Ti₂NbMn₄Al in No. 123 was studied in r2SCAN, where its bulk modulus B equals 43 GPa.